orthorhombic ordered MgSe₀.₂₅S₀.₂₅Te₀.₅ [Aem2]
functional: PET-MAD-S 1.6+D3(BJ) (machine-learned potential)
volume: 28 Å³/atom